With r2SCAN, we obtain for defect complex of an oxygen vacancy and an added hydrogen atom near the a-ZrO2/a-SiO2 heterointerface (depth in a-ZrO2 = 1.2 Å, relative to interface 1) (remark: one site in one model; the passivant doesn't stay bonded at the defect; includes a wider rearrangement of the stack; an unsure charge correction; its depth differs with its charge; the same calculation in HSE06 missed its lab check) a (+3/+1) charge transition level above the a-ZrO2 VBM of 3.05 eV.
With HSE06, we obtain for a Pb_Sb center in orthorhombic antimony(III) sulfide (Wyckoff 4c, CN = 6 (S), d_avg = 2.84 Å) a r_min(Pb–S), charge state q = +1 of 2.81 angstrom, a distance of the Pb atom from the lattice site, charge +1 of 0.59 angstrom, a r_min(Pb–S), charge state q = -1 of 2.81 angstrom and a distance of the Pb atom from the lattice site, charge -1 of 0.28 angstrom.
Calculations on tetragonal (P42/nmc) Hf0.5Zr0.5O2 with Sc on 6.25% of the cation sites and Cl on 3.12% of the anion sites (stress-free, one quasi-random Hf15Zr15Sc2O62Cl2 cell) with PBEsol (remark: the same calculation in r2SCAN+rVV10 missed its lab check; the tetragonal cell is distorted, and is tetragonal only on average) yield an energy referenced to the polar Pca21 structure of 37.1 meV per formula unit.
Calculations on the recoil ejection of Br from the surface of initially bare Cu(110), then modified (added Br: 5.6 per nm²) (kick along the outward normal to the Br atom, which has 2 Br-Cu bonds to the surface and is outermost, 0.72 nm² cell at 0 K) with RPBE on r²SCAN geometries (remark: the same calculation in r2SCAN missed its lab check on differences between elements' cohesive energies) yield a frozen-geometry removal energy E_rem of neutral Br of 2.70 eV.
Calculations on the Al_Hf–Sr_Hf pair in monoclinic hafnium dioxide (charge -3, atom: Sr with 7 O at 2.29 to 2.56 Å, part of the defect) with r2SCAN yield a ground-state Bader charge of Sr of 1.58 e.
With RPBE//r²SCAN+rVV10, we obtain for the reaction O-Ta(NMe2)4* + OH → O-Ta(NMe2)3(OH)* + NMe2 (ligand's substitution by a radical; following O-H* + Ta(NMe2)5 → O-Ta(NMe2)4* + HNMe2; the grafted Ta is bonded to one O of the surface) on low-cristobalite SiO2(101) with 4.9 single silanol groups per square nanometre (A = 1.63 nm² per surface cell) (remark: not checked against measurements; an electron probably moves on adsorption; the surface has already gained unpaired spins) an adsorption energy of the reactant before it reacts (negative values mean binding) of -2.33 eV.
Calculations on the Ta_Zr–V_O pair in monoclinic zirconium oxide (P21/c, #14) (charge -3, on the O site with 3 Zr at 2.05 to 2.16 Å, atom: Ta with 4 O at 2.03 to 2.17 Å and 2 Zr at 2.77 to 2.83 Å, part of the defect) with r²SCAN ΔSCF (remark: such values missed their lab check, which had only other elements; the frozen core may make Ta's shifts 10 to 20% too large; less sure, as charge may have moved towards the hole) yield a Ta 4f binding energy minus that of tantalum substituting for zirconium in charge state +1 of -5.06 eV and a final-state component of the Ta 4f CLS (vs. Ta_Zr with q = +1) of -0.95 eV.
With rev-vdW-DF2, we obtain for HCl adsorbed on Si-terminated tetragonal WSi2(112) precovered with 14.5 O per nm² (1.24 nm² cell) (remark: the surface itself rearranges; an adsorbed state may be short-lived; only a state on top of the layer, and a chemisorbed one may have been missed; the layer has a lower arrangement that the search missed; may include a further rebuilding of the surface) a Bader net charge Q_ads of 0.00 e, an adsorption-induced work function change of 0.15 eV and a highest-frequency harmonic mode of the adsorbate of 2729 cm⁻¹.
With r²SCAN+rVV10, we obtain for a gain peak (mostly the antisymmetric N-H stretch of hydrogen-bonded NH2 bonded to Si) in the infrared difference spectrum (after less before, reacting groups only, field normal to the surface, 20 cm-1 line width) of the step Ru(dmbd)(CO)3 → Ru(dmbd)(CO)2* + CO (dmbd = 2,3-dimethylbutadiene) on β-Si3N4(0001) with 6.0 NH2 and 6.0 NH per nm² (1.5 nm² cell) (remark: such values missed their lab check in r2SCAN+rVV10; the product may have lower forms) a harmonic wavenumber of 3633 cm⁻¹.
With HISS + one-dimensional multiphonon theory with HSE06 coupling, we obtain for a Cr_Ti center in rutile titania (P42/mnm, #136) (net magnetization 0 μB (q = +2), 1 μB (q = +1)) (remark: a lower electronic state was found; depends on the cell's size; the host also self-traps holes; other routes probably dominate; such values missed their lab check badly, and real capture can be far faster) a hole capture cross section by direct multiphonon emission at 300 K for the defect in charge state +1 of 1.1e-20 cm².
With r2SCAN, we obtain for an O atom (bonded to 2 Ga and 1 Zn; 2.67 Å from the defect) at an O vacancy holding two H (charge 0; as two H on metals; the missing O was bonded to 2 Ga and 1 Zn; nearest metals Ga at 1.7 Å, Ga at 2.9 Å, Ga at 3.1 Å, Zn at 3.6 Å and Ga at 3.7 Å) in amorphous Ga-Zn-O with Ga:Zn = 1:1 (remark: such values missed their lab check; a learned potential made the glass; includes a lasting rearrangement of the glass) a ¹⁷O C_Q of 5.37 MHz and an EFG asymmetry parameter η of 0.34.
Calculations on As_Ge at a Ge dangling-bond site backed by three Ge atoms near the Ge(001)/GeO2 interface (1.4 Å on the germanium side of interface no. 2) with r2SCAN (remark: one site in one model; not checked against measurements) yield a passivation reaction energy (negative if exothermic) exchanging atoms with grey As and Ge (Fermi level at mid-gap of Ge) of -0.61 eV.